DFT results

We ran r²SCAN+rVV10 on a shorted capacitor of polar (Pca21) Hf0.5Zr0.5O2 (001) between W(110) electrodes (8 cation planes thick, ordered alloy, bcc W strained to fit the film, abrupt single-domain model, polarization counted from cubic fluorite, polarized from bottom to top, with one added H atom in the top electrode, one per 79 Å², neutral cell) (remark: not checked against measurements) and found that its nearest-neighbour W distance of the extra H after relaxation is 1.88 angstrom.